r2SCAN+rVV10 run on orthorhombic Eu2InNaSe4 (space group Cmmm) (remark: the magnetic order is undecided) finished: largest atomic moment = 6.73 μB, magnetisation = 0.75 T, size of the spin polarisation at Fermi level = 84 %, lead of parallel spins over the best other order = 2 meV per magnetic atom
DFT (r2SCAN) run on hexagonal As2Cu3Mn3P (space group P-62m) finished: largest atomic moment = 4.04 μB, magnetisation = 0.44 T, size of the spin polarisation at Fermi level = 27 %, lead of parallel spins over the best other order = -233.1 meV per magnetic atom